First-principles data

## VSiGe (space group P3212)
OFR2 results
density of states within about 0.4 eV of the Fermi level: 0.481 states/eV per atom

## SrAuP (space group Pmmm)
LDA results
density of states within about 0.4 eV of the Fermi level: 0.251 states/eV per atom

## Y3PdZn3Si2 (space group P31m), neutral Si vacancy (VSi), calculated in a cell of 27 atoms
r2SCAN+D3(BJ) results
density of states within about 0.4 eV of the Fermi level: 0.428 states/eV per atom

## SrRhNiGa2 (space group I-4m2), neutral Sr-on-Rh antisite, 25-atom cell
HSE06 results
density of states within about 0.4 eV of the Fermi level: 0.434 states/eV per atom

## Cu3Au-type Pt3In, Ga-for-Pt substitution (GaPt), 1/24 substitution
r2SCAN+SOC results
density of states within about 0.4 eV of the Fermi level: 0.518 states/eV per atom

## LiCu3 (space group R-3m)
r2SCAN results
density of states within about 0.4 eV of the Fermi level: 0.268 states/eV per atom

## Cu3S2Cl2 (space group I213)
r2SCAN results
density of states within about 0.4 eV of the Fermi level: 0.816 states/eV per atom

## La6PtSe5 (space group C2/m)
GAM results
density of states within about 0.4 eV of the Fermi level: 1.231 states/eV per atom